DFT results

LiCdInSe<sub>3</sub> [Cm], (010) facet, 8.4-Å-thick slab
functional: MACE-MPA-0 (machine-learned potential)
γ<sub>surf</sub>: 0.32 J/m2

RuI3 [P-31m], sheet, 2 layers
functional: MGGAC
total magnetic moment per atom: 0.25 μB per atom

RhCoCuAl3 [C2], Ni substituting for Rh, 1 in 4
functional: r²SCAN
unit-cell edge length a: 4.143 angstrom
b: 12.47 angstrom
unit-cell edge length c: 2.876 angstrom
average distance from the dopant site to its 14 nearest neighbors: 2.686 angstrom
ΔV/V (per-atom volumes): -1.078 %

HNiOCl [P63mc], (11-20) surface, 5.0 Å film
functional: HISS
maximum atom-resolved spin moment: 1.760 μ_B